DFT results

Formula & Space group & Functional & Cell volume per atom [Å³ per atom] \\
\hline
Sn$_{4}$Bi$_{2}$P & R-3m & r²SCAN+rVV10 & 28 \\